DFT results

[a photodiode's simulation (drift-diffusion, with HSE06's gap and AMSET on r2SCAN's bands)] SnMgLa2O6 [No. 14]: bandwidth-efficiency product (BEP) = 0.00 GHz, QE (λ = 213 nm) = 0.00 %